DFT results

formula	symmetry	case	theory	remark	result
ScAl7N8	Cm	Sr on Sc's site, an ordered alloy	DFT (r2SCAN)	this charge state isn't settled	distance from the Sr atom to its nearest neighbour, N (charge +2) 2.29 Å; displacement of the Sr atom from the lattice site (charge +2) 0.07 Å
yttrium aluminum nitride YAl3N4	Cm	strontium at the yttrium position (Sr(Y)), an ordered alloy	DFT (r2SCAN)	-	distance from the Sr atom to its nearest neighbour, N (charge +1) 2.28 Å; displacement of the Sr atom from the lattice site (charge +1) 0.41 Å; distance from the Sr atom to its nearest neighbour, N (charge 0) 2.25 Å; displacement of the Sr atom from the lattice site (charge 0) 0.17 Å